First-principles data

| Formula | Symmetry | Theory | Root-mean-square Fermi velocity [10⁵ m/s] | Plasma frequency along a [eV] | Plasma frequency along b [eV] | Plasma frequency along c [eV] |
|---|---|---|---|---|---|---|
| CaAg5Al7 | Imm2 | DFT-r2SCAN | 8.26 | 5.16 | 4.69 | 4.49 |